DFT results

1. monoclinic HfO2 in P21/c, H on O's site, threefold O site, charge -1, H relaxed off the site: PBEsol (remark: rough, as an atom is too loosely held to be harmonic) on-site force constant of H (softest direction) 1.5 eV/Å², on-site force constant of H (intermediate direction) 4.6 eV/Å², on-site force constant of H (stiffest direction) 7.4 eV/Å²
2. zinc-blende gallium monophosphide in F-43m, H(P), charge state +2, H relaxed off-center: PBEsol (remark: rough, as an atom is too loosely held to be harmonic) on-site force constant of H (softest direction) 0.8 eV/Å², on-site force constant of H (intermediate direction) 0.8 eV/Å², on-site force constant of H (stiffest direction) 7.7 eV/Å²
3. BN (boron nitride) in F-43m, H(i), zero net charge, N↑ − N↓ = 1: PBEsol (remark: from a small supercell, whose images affect the defect strongly) on-site force constant of H (softest direction) 3.0 eV/Å², on-site force constant of H (intermediate direction) 3.0 eV/Å², on-site force constant of H (stiffest direction) 29.6 eV/Å²